First-principles data

crystal  system  method  remark  C_Q (e²qQ/h) of ¹⁷O [MHz]
amorphous form of InGaZnO₄  O atom (bonded to 2 In and 1 Ga; to 2 In, 1 Ga and 1 Zn without the defect; 2.59 Å from the defect) at an O vacancy holding one H (charge -1; as H on metal; the missing O was bonded to 1 In, 2 Ga and 1 Zn; nearest metals Zn at 1.8 Å, Ga at 2.2 Å, Ga at 2.4 Å, In at 2.5 Å and Ga at 2.9 Å)  HSE06 on r2SCAN geometries  such values missed their lab check; a learned potential made the glass; it may ionize in a larger cell; metals trap two of the electrons, and in HSE06 such forms are almost never as stable as charge +1; includes a lasting rearrangement of the glass  6.12